DFT results

DD-r2SCAN gives Ir on Al's site in wurtzite AlN (P63mc) (net spin 2 μB at charge 0 and 3 μB at charge -1) (remark: such values missed their lab check) an E_em^vert (e⁻ capture, initial q = 0) of 2.07 eV, a vertical photoionization energy for electron emission from charge state -1 of 4.03 eV, a vertical emission energy for recombination of a valence band hole with the defect in charge state -1 of 2.62 eV and a vertical photoionization energy for hole emission from charge state 0 of 4.58 eV.

HSE06 predicts that a Ca-for-Zr substitution next to the O vacancy in baddeleyite (ZrO₂) (-1 charge state, spin-1/2, at the O site with 3 Zr neighbors at an average distance of 2.09 Å, near-C1 symmetry) has a total spin population on the Ca atoms of 0.11 electrons, a total spin population on the O atoms of 0.28 electrons and a total spin population on the Zr atoms of 0.61 electrons.

r2SCAN gives Fe on Hf's site in HfZrO4 (Pc) (net spin 6 μB at charge 0 and 5 μB at charge -1) (remark: the same atoms are lower as another defect; the spin is unsure; such energies were too low in their lab check) an E_em^vert (e⁻ capture, initial q = 0) of 3.24 eV.

r2SCAN+rVV10 predicts that an O dangling bond (backed by two Hf) with F in place of the O near the interface of amorphous HfO2 on monolayer WS2 (1.5 Å into the a-HfO₂ from interface 2) (remark: one site in one model; shallow levels aren't counted) has a stable charge state across the band gap of monolayer WS₂ of 0.00 e.

PBEsol predicts that interstitial C at the coincidence interface of Si-terminated CoSi2(111) with N-terminated wurtzite AlN(000-1) (1.10 nm² of interface per solute atom, surface cell ratio 9:13, relative rotation 13.9°, residual AlN strain 0.7% / 0.7%) (remark: not checked against measurements; an idealized interface, with no sites tried inside the AlN; it's nearly two separate defects in one place) has a segregation energy from its most stable form, which pushes one Co off its site into an interstice, in bulk CoSi2 (negative if bound) (most stable site) of -1.60 eV.

HISS gives a Sc-for-B substitution in cubic BAs (spin state with total moment 1 μB for defect charge +1 and 0 μB for defect charge 0) (remark: it has rearranged away from the named sites; such values missed their lab check) a Franck–Condon relaxation energy in charge state 0 after a vertical transition from charge state +1 of 0.45 eV.

r2SCAN+rVV10 gives the band of the umbrella of SiH3 bonded to O (mixed with the Si-O stretch of O bonded to Hf and Si; one mode per cell) at the reacting site after the step Hf-O-H* + SiH3(NiPr2) → Hf-O-SiH3* + HNiPr2 (earlier: HfCl4 binds at O-H and loses Cl as HCl, then H2O replaces the grafted group's Cl with OH, releasing HCl (three times)) on hydroxylated α-cristobalite SiO₂(101) (single silanols, 4.9 OH/nm²) (cell area 1.6 nm²) (remark: such values missed their lab check in r2SCAN+rVV10; the product may have lower forms) a harmonic wavenumber of 978 cm⁻¹ and a harmonic frequency ω of the deuterated analog (D for H) of 735 cm⁻¹.

r2SCAN predicts that C_O-H complex near the a-Al₂O₃/a-InGa₃Zn₂O₈ interface (5.9 Å into the a-InGa₃Zn₂O₈ from interface 1) (remark: one site in one model; shallow levels aren't counted; the passivant doesn't stay bonded at the defect; includes a wider rearrangement of the stack; its depth differs with its charge) has a stable charge q between the valence and conduction band edges of a-InGa₃Zn₂O₈ of 7 e.

rev-vdW-DF2 predicts that an ordered monolayer of the phosphonic acid C11H26NO3P (R-PO(OH)2 → RPO3H* + ½ H2, R = 11-aminoundecyl) on clean RuAl(110) surface (surface density 3.19 molecules per nm², 2 in each cell) (remark: not checked against measurements; r2SCAN+rVV10's magnetism here may be an artefact) has a ΔE_rxn per molecule (vs uncoated surface + gas, negative if favourable) of -2.92 eV, an areal reaction energy ΔE/A (uncoated surface and gas as reference, ΔE < 0 favorable) of -9.3 eV/nm² and a work function Φ of the uncoated substrate of 4.97 eV.

r2SCAN + T-matrix and Boltzmann transport predicts that Ta on Al's site in zinc-blende AlP (F-43m) (charge +2, no free-carrier scattering, 1e20 defects/cm³) (remark: this method missed its lab check on dopants that give free carriers; the defect's scattering is probably a little low) has a phononic thermal conductivity k_ph at 200 K of 41.8 W/m·K, a phononic thermal conductivity k_ph at 400 K of 27.2 W/m·K and a phononic thermal conductivity k_ph at 600 K of 20.6 W/m·K.

PBEsol gives the band of the umbrella of CH3 bonded to Ir (one mode per cell) at the reacting site before the step Me* + H* → CH4 (earlier: CH4 dissociates at a bond to H) on bare Ir(111) (1.0 nm² cell) (remark: such values missed their lab check in r2SCAN+rVV10) a harmonic wavenumber of 1148 cm⁻¹.

r2SCAN predicts that a F-for-O substitution next to the Al vacancy in rhombohedral perovskite LaAlO₃ (charge state -2) (remark: such values missed their lab check) has a ΔE_B(O 1s) w.r.t. perfect bulk (initial-state approx., 1 atom, 2.2 Å from defect center) of -0.90 eV, an initial-state contribution to the O 1s XPS binding-energy shift from the pristine crystal, averaged over 3 atoms 2.3 Å from the defect centre of -0.91 eV, a ΔE_B(O 1s) w.r.t. perfect bulk (initial-state approx., 1 atom, 3.0 Å from defect center) of -0.85 eV, an initial-state contribution to the O 1s XPS binding-energy shift from the pristine crystal, averaged over 2 atoms 3.3 Å from the defect centre of -0.11 eV and an initial-state contribution to the O 1s XPS binding-energy shift from the pristine crystal, averaged over 2 atoms 3.4 Å from the defect centre of -0.08 eV.

rev-vdW-DF2 predicts that an ordered monolayer of the alkyne C14H26 (R-C≡CH → RCC* + ½ H2, R = dodecyl) on pristine Ta(110) (surface density 5.21 molecules per nm², 2 in each cell) (remark: not checked against measurements) has a ΔE_rxn per molecule (vs uncoated surface + gas, negative if favourable) of -4.75 eV, an areal reaction energy ΔE/A (uncoated surface and gas as reference, ΔE < 0 favorable) of -24.8 eV/nm² and a work function Φ of the uncoated substrate of 5.02 eV.

RPBE ΔSCF on r2SCAN+rVV10 geometries predicts that an O atom (in CO; bonded to C) of the adsorbed product of the step Ni(CO)4 → Ni(CO)3* + CO* on pristine Rh(111) (at a coverage of 1.01/nm²) (remark: its lab check passed, but had no case like this; the product may have lower forms) has an O 1s BE (vs. E_F, one-point calibration to experiment) of 530.34 eV.

LAK on r2SCAN geometries gives a Ga atom (bonded to 4 O; 2.36 Å from the defect) at interstitial H (charge -1; as a hydroxyl; nearest metals Ga at 2.4 Å, Zn at 2.5 Å, Zn at 2.5 Å, Ga at 2.8 Å and Ga at 3.0 Å) in amorphous Ga-Zn oxide (Ga:Zn = 1:1) (remark: such values missed their lab check; a learned potential made the glass; metals trap two of the electrons) a ⁷¹Ga quadrupolar coupling constant C_Q of -19.6 MHz.

ωB97M-V/SMD//B3LYP-D4 gives Si–Si backbond rupture by NH₂O⁻ in an aqueous medium at a Si(100) site modeled as SiH(OH)-Si on an edge of a Si10 cage with H termination (explicit solvation by 3 further H2O, 1 mol dm⁻³ etchant, by an associative mechanism) (remark: this method missed its lab check) a G_rel of the reactant complex (RC) at 25 °C, with the infinitely separated reactants set to zero of -24.0 kJ/mol, a relative Gibbs energy of TS1 (Si-O bond forming and H transfer, 25 °C, separated reactants taken as zero) of 18.7 kJ/mol, a G(first intermediate, adduct) − G(separated reactants) at 25 °C of -19.4 kJ/mol, a Gibbs free energy ΔG at 25 °C of the second transition state, in which the Si–Si bond breaks, referenced to infinitely separated reactants of -11.9 kJ/mol, a relative Gibbs energy ΔG of INT2 (bond cleaved, incoming group bound to the central atom, 25 °C, separated reactants as zero) of -19.0 kJ/mol and a Gibbs free energy of TS3 (H transfer) relative to the separated reactants at 25 °C of -2.8 kJ/mol.

r2SCAN+rVV10 gives a single Si adatom on Si(100)-(2×1), with one Cl on each dimer atom (remark: this method missed its lab check on barriers; a lower site may have been missed; the adatom is metastable, as it's lower once it enters or rearranges the surface; it may sink or react before it hops; relaxed in another spin state, of nearly the same energy; assumes that the spin changes freely along the path) a minimum activation energy for surface diffusion by hopping of 0.453 eV.

optB86b-vdW gives a 6-layer stack of BN in Ab Bc Ca Bc Ca Bc stacking (sites lettered from the bottom, anions in capitals) (remark: not checked against measurements) a lattice constant (fixed at the monolayer value) of 2.510 Å, an electrostatic potential offset between vacuum plateaus (top minus bottom) of 145.7 mV and a vertical 2D polarization (up is positive) of 1.29 pC/m.

LAK on r2SCAN geometries gives an O atom (bonded to 2 Ga and 1 Zn at 1.82 to 1.89 Å) in amorphous Ga-Zn-O with Ga:Zn = 2:1 (no defects, quench #4) (remark: such values missed their lab check; a learned potential made the glass) a ¹⁷O quadrupolar coupling constant C_Q of 5.31 MHz.

TASK on r2SCAN geometries gives Se-substituted InGaZnO₄ (R3m, 11.1% of the Ga sublattice, 1.4×10²¹ cm⁻³) (crystalline, Ga and Zn in distinct layers, ordered neutral dopants, lattice constants fixed at pristine r2SCAN values, dopant site symmetry m, SOC neglected) (remark: not checked against measurements; another form is close in energy, and other methods may prefer it; other states lie between the host-like edges) a calculated E_g between filled and empty bands (doped supercell, sampled k-points) of 1.135 eV.

harmonic transition-state theory on rev-vdW-DF2 predicts that the reaction Ni(Me-amd)2* → Ni(CH3NC(CH3)NCH2)(Me-amd)* + H* on Al/Ni-terminated NiAl(110) precovered with 7.3 CH3 per nm² (1.64 nm² cell, Me-amd: N,N'-dimethylacetamidinate) (remark: this method missed its lab check on clean surfaces' barriers; the surface itself rearranges; a bond is so stretched that an adsorbate may be little more than its pieces; the layer rearranges into a higher form than its reference, and a lower one may exist; the barrier may be far too high, as the path may not begin at the reactant's lowest pose; may be too fast, as any rise to the separated fragments isn't counted) has a log10 k_fwd (s⁻¹) at 200 °C of -2.7, a log10 k_fwd (s⁻¹) at 300 °C of 0.0 and a log10 k_fwd (s⁻¹) at 400 °C of 1.8.

HSE06 gives interstitial K in alpha-quartz GeO2 (P3121) a nearest-neighbor K-O distance (charge state +1) of 2.39 Å.

r2SCAN on HSE06 geometries predicts that substitutional Be next to substitutional N in diamond (C) (charge +1, spin 1, about C3v symmetry, nucleus: C with 4 C at 1.49 to 1.55 Å, 1.49 Å from the atom with the most spin, mean of 3 alike) (remark: in a test radical the isotropic part was over 25% off the all-electron value) has a carbon-13 contact hyperfine coupling of -4.28 MHz and an anisotropic ¹³C HFC A_aniso (A∥ = A_iso + 2A_aniso) of 1.00 MHz.

r2SCAN predicts that Si on C's site next to interstitial F in 4H-SiC (P63mc) (on the hexagonal site of C, net spin 1 μB at charge 0 and 0 μB at charge -1) (remark: one charge is never the lowest (negative U); from an extrapolated curve; such barriers missed their lab check, and real ones can be far lower) has a classical barrier for hole capture at charge state -1 (configuration-coordinate diagram) of 0.15 eV.